First-principles data

formula; space group; method; volume [Å³/atom]
PdCs2I6; I4/mmm; r2SCAN+rVV10; 40.5